DFT results

MoW2NbS8 (space group #25), +1% (010) biaxial strain by DFT (PBE) => N(E) within ~0.4 eV of EF 0.224 states/eV per atom
ordered W0.375Mo0.625N (space group #164) by revTPSS => N(E) within ~0.4 eV of EF 0.373 states/eV per atom
MoTiSe2Te2 (space group #6) by DFT (PBE) => N(E) within ~0.4 eV of EF 0.640 states/eV per atom
Mo4Ta2CN5 (space group #156), -1% (0001) biaxial strain by DFT (PBEsol) => N(E) within ~0.4 eV of EF 0.382 states/eV per atom